DFT results

## Si(110) surface with all other sites capped by H, band of the Si-Cl stretch of Cl bonded to Si (mixed with the motion of the slab's own bonds; 2 modes per cell) at the reacting site after the step SiH2Cl2(g) → SiH2Cl* + Cl* (at two bonded surface atoms (bare Si and bare Si)), 1.3 nm² cell
DFT (PBEsol) results
remark: the product may have lower forms
harmonic wavenumber (intensity-weighted mean): 527 cm-1